DFT results

When RaPb3O4 (P-62c) is calculated with r²SCAN, the lattice thermal conductivity along the most conductive direction at 300 K (BTE, r2SCAN) is 2.44 W/(m K).